Sc3Ru2Rh (space group P-3m1)
functional: optB88-vdW
remark: doubtful: it includes the strain energy of another functional's geometry
energy of mixing from ScRh and ScRu in the Pm-3m structure: -24.68 meV/atom